First-principles data

Compound & Symmetry & Case & Functional & Magnetic-ion contribution to the states at the poorer edge of the DMFT gap (0 if there is no gap or a wide band sets it) [%] \\
\hline
Fe$_5$Co$_4$Al & P4/mmm & double counting: fixed, kelvin: 600 & r²SCAN+DMFT at 600 K with a fixed double counting & 0.00 \\